Task: estimate the HSE06 on r2SCAN geometries result for a Ga atom (bonded to 4 O; 2.06 Å from the defect) at an O vacancy (charge 0; the missing O was bonded to 3 Ga; nearest metals Ga at 1.5 Å, Ga at 1.9 Å, Ga at 2.1 Å, Zn at 3.2 Å and Zn at 3.6 Å) in non-crystalline Ga-Zn oxide of metal composition Ga:Zn = 1:1 (remark: such values missed their lab check; a learned potential made the glass; includes a lasting rearrangement of the glass).
Answer: ⁷¹Ga C_Q -14.7 MHz

Q: What does r2SCAN with semicore states give for a Ga atom (bonded to 4 O at 1.82 to 1.84 Å) in non-crystalline In-Ga oxide of metal composition In:Ga = 1:2 (pristine, quenched model 8) (remark: such values missed their lab check; a learned potential made the glass)?
A: The ⁷¹Ga C_Q is -9.7 MHz.

Q: What does r²SCAN give for a Ga atom (bonded to 4 O; to 5 O without the defect; 2.20 Å from the defect) at an O vacancy holding one H (charge +1; as H on metal; the missing O was bonded to 1 In and 2 Ga; nearest metals Ga at 1.8 Å, Ga at 2.2 Å, In at 3.3 Å, In at 3.4 Å and Ga at 3.5 Å) in amorphous mixed oxide of indium, gallium and zinc in the atomic proportions 1:2:1 (remark: such values missed their lab check; a learned potential made the glass)?
A: The ⁷¹Ga C_Q is 38.4 MHz and the electric field gradient asymmetry parameter is 0.71.

Task: estimate the r2SCAN with semicore states result for a Ga atom (bonded to 4 O at 1.82 to 1.87 Å) (the lower in coupling of 2 such) in amorphous mixed oxide of indium, gallium and zinc in the atomic proportions 3:2:1 (pristine, quenched model 4) (remark: such values missed their lab check; a learned potential made the glass).
Answer: ⁷¹Ga C_Q -11.9 MHz

Q: What does LAK on r2SCAN geometries give for a Ga atom (with a share of the trapped electrons; neighbours O at 1.82, 1.87 and 1.91 Å; nearest metal Ga at 2.54 Å; 1.75 Å from the defect) at an O vacancy (charge 0; the missing O was bonded to 2 Ga and 1 Zn; nearest metals Ga at 1.5 Å, Ga at 1.7 Å, Zn at 2.0 Å, Zn at 3.5 Å and Ga at 3.6 Å) in amorphous In-Ga-Zn oxide (In:Ga:Zn = 1:1:2) (remark: such values missed their lab check; a learned potential made the glass; the sign means little, as η is near 1)?
A: The ⁷¹Ga C_Q is 9.0 MHz and the electric field gradient asymmetry parameter is 0.96.

Task: estimate the LAK on r2SCAN geometries result for a Ga atom (bonded to 4 O; 2.74 Å from the defect) at an O vacancy holding one H (charge +1; as H on metal; the missing O was bonded to 1 In and 2 Ga; nearest metals Ga at 1.7 Å, In at 2.2 Å, Ga at 2.8 Å, Ga at 3.0 Å and Ga at 3.3 Å) in non-crystalline In-Ga oxide of metal composition In:Ga = 1:5 (remark: such values missed their lab check; a learned potential made the glass; includes a lasting rearrangement of the glass).
Answer: ⁷¹Ga C_Q 24.7 MHz

Task: estimate the r²SCAN result for a Ga atom (with a share of the trapped electrons; neighbours O at 1.85, 1.87 and 1.90 Å; nearest metal Ga at 2.44 Å; 3.36 Å from the defect) at interstitial H (charge -1; as a hydroxyl; nearest metals Ga at 2.4 Å, Ga at 2.6 Å, Ga at 3.0 Å, Ga at 3.4 Å and Ga at 3.4 Å) in Ga$_{2}$O$_{3}$ in the amorphous phase (remark: such values missed their lab check; a learned potential made the glass; metals trap two of the electrons; includes a lasting rearrangement of the glass).
Answer: ⁷¹Ga C_Q -22.7 MHz and electric field gradient asymmetry parameter 0.67

Task: estimate the LAK on r2SCAN geometries result for a Ga atom (with a share of the trapped electrons; neighbours O at 1.85, 1.90 and 1.92 Å; nearest metal Ga at 2.44 Å; 1.75 Å from the defect) at an O vacancy (charge 0; the missing O was bonded to 1 In and 2 Ga; nearest metals Ga at 1.6 Å, Ga at 1.8 Å, In at 2.5 Å, Ga at 3.0 Å and Zn at 3.2 Å) in amorphous mixed oxide of indium, gallium and zinc in the atomic proportions 1:3:2 (remark: such values missed their lab check; a learned potential made the glass; the sign means little, as η is near 1).
Answer: ⁷¹Ga C_Q -21.0 MHz and electric field gradient asymmetry parameter 0.91

Q: What does r2SCAN with semicore states give for a Ga atom (bonded to 5 O at 1.87 to 2.08 Å) in amorphous Ga-Zn oxide (Ga:Zn = 2:1) (defect-free, quenched sample 5) (remark: such values missed their lab check; a learned potential made the glass)?
A: The ⁷¹Ga C_Q is -21.4 MHz.

Task: estimate the LAK on r2SCAN geometries result for a Ga atom (bonded to 5 O at 1.85 to 2.03 Å) (the higher in coupling of 2 such) in amorphous InGaZnO4 (cooled at 3 K/ps) (defect-free, quenched sample 6) (remark: such values missed their lab check; a learned potential made the glass; the sign means little, as η is near 1).
Answer: ⁷¹Ga C_Q -16.3 MHz

Task: estimate the HSE06 on r2SCAN geometries result for a Ga atom (with a share of the trapped electrons; neighbours O at 1.87, 1.87 and 1.94 Å; nearest metal Ga at 2.39 Å; 1.63 Å from the defect) at an O vacancy with one H 2.2 Å away (charge -1; as H on metal; the missing O was bonded to 2 Ga and 1 Zn; the metals nearest to the vacant site are Ga at 1.6 Å, Ga at 1.7 Å, Zn at 2.4 Å, Ga at 3.0 Å and Ga at 3.1 Å) in amorphous Ga-Zn oxide (Ga:Zn = 5:1) (remark: such values missed their lab check; a learned potential made the glass; metals trap two of the electrons).
Answer: ⁷¹Ga C_Q -22.2 MHz and electric field gradient asymmetry parameter 0.83

Q: What does LAK on r2SCAN geometries give for a Ga atom (bonded to 4 O at 1.86 to 1.90 Å) in amorphous mixed oxide of indium, gallium and zinc in the atomic proportions 1:4:1 (pristine, quenched model 5) (remark: such values missed their lab check; a learned potential made the glass; the sign means little, as η is near 1)?
A: The ⁷¹Ga C_Q is 17.5 MHz.

Q: What does HSE06 on r2SCAN geometries give for a Ga atom (bonded to 5 O; 3.26 Å from the defect) at an O vacancy with one H 5.5 Å away (charge +1; as H on metal; the missing O was bonded to 1 In and 2 Ga; the metals nearest to the vacant site are Ga at 1.8 Å, Ga at 2.1 Å, In at 2.3 Å, Ga at 2.8 Å and Ga at 3.3 Å) in amorphous mixed oxide of indium, gallium and zinc in the atomic proportions 2:3:1 (remark: such values missed their lab check; a learned potential made the glass)?
A: The ⁷¹Ga C_Q is 17.3 MHz.

Q: What does HSE06 on r2SCAN geometries give for a Ga atom (bonded to 4 O; 3.00 Å from the defect) at an O vacancy holding one H (charge -1; as H on metal; the missing O was bonded to 4 In; nearest metals In at 1.7 Å, In at 1.8 Å, In at 2.2 Å, In at 2.4 Å and Zn at 3.2 Å) in amorphous mixed oxide of indium, gallium and zinc in the atomic proportions 5:1:3 (remark: such values missed their lab check; a learned potential made the glass; it may ionize in a larger cell; metals trap two of the electrons, and in HSE06 such forms are almost never as stable as charge +1; the sign means little, as η is near 1)?
A: The ⁷¹Ga C_Q is -11.5 MHz.

Q: What does r²SCAN give for a Ga atom (bonded to 4 O; 2.53 Å from the defect) at interstitial H (charge -1; as H on metal; nearest metals Zn at 1.6 Å, Zn at 1.8 Å, Ga at 2.5 Å, Zn at 3.1 Å and Zn at 3.3 Å) in amorphous mixed oxide of indium, gallium and zinc in the atomic proportions 1:3:6 (remark: such values missed their lab check; a learned potential made the glass; usually not the lowest form at this charge)?
A: The ⁷¹Ga C_Q is -21.1 MHz and the electric field gradient asymmetry parameter is 0.11.

Task: estimate the LAK on r2SCAN geometries result for a Ga atom (bonded to 4 O at 1.80 to 1.92 Å) in non-crystalline Ga-Zn oxide of metal composition Ga:Zn = 1:2 (pristine, quenched model 3) (remark: such values missed their lab check; a learned potential made the glass).
Answer: ⁷¹Ga C_Q 18.5 MHz